First-principles data

ωB97M-V/SMD//B3LYP-D4 run on Si-N bond breaking by aqueous NH₄⁺/HF₂⁻ etchant in the Si nitride model cluster Si(OH)₂F-NHSiH₃, associative mechanism, 3 additional explicit waters, preformed etchant complex at 1 mol/L (remark: this method missed its lab check) finished: relative Gibbs energy of the post-reaction complex (25 °C, separated reactants as zero) = -37.1 kJ/mol
ωB97M-V/C-PCM//B3LYP-D4 run on the aqueous cleavage of the Si-O bond of Si(CH3)(OH)2-OSi(OH)3 (a cluster model of a low-k organosilicate) by H3PO4 with H3O⁺, 3 further explicit waters, etchant at 1 mol/L, its parts already together, associative path (remark: this method missed its lab check) finished: relative Gibbs energy of the post-reaction complex (25 °C, separated reactants as zero) = 35.1 kJ/mol